[r2SCAN] Ca3BSb (Pm-3m): largest atomic moment = 0.73 μB, magnetisation = 0.00 T, size of the spin polarisation at Fermi level = 0.00 %, lead of parallel spins over the best other order = -36 meV per magnetic atom
[r2SCAN] InPd₂Ti₂ (No. 127) (remark: the magnetic order is undecided): largest atomic moment = 0.16 μB, magnetisation = 0.06 T, size of the spin polarisation at Fermi level = 29 %, lead of parallel spins over the best other order = 1 meV per magnetic atom
[r2SCAN+U] Ca2FeOsO6 (P21/c): largest atomic moment = 3.87 μB, magnetisation = 0.00 T, lead of parallel spins over the best other order = -239.1 meV per magnetic atom
[r2SCAN+U] NiMgP₂O₇ (No. 4) (remark: the magnetic order is undecided): largest atomic moment = 1.69 μB, magnetisation = 0.00 T, lead of parallel spins over the best other order = 0.0 meV per magnetic atom
[r2SCAN] Co₅Mn₄Li₃Sb₄ (No. 215): largest atomic moment = 3.64 μB, magnetisation = 0.97 T, size of the spin polarisation at Fermi level = 39 %, lead of parallel spins over the best other order = 25 meV per magnetic atom
[r2SCAN] Ca₂P (No. 166) (remark: the magnetic order is undecided): largest atomic moment = 0.07 μB, magnetisation = 0.08 T, size of the spin polarisation at Fermi level = 32 %
[r2SCAN+rVV10] MgV2S4 (Pnnm): largest atomic moment = 1.14 μB, magnetisation = 0.00 T, lead of parallel spins over the best other order = -58 meV per magnetic atom
[r2SCAN+U] Co2Pt3O8 (P4332): largest atomic moment = 2.45 μB, magnetisation = 0.00 T, lead of parallel spins over the best other order = -8 meV per magnetic atom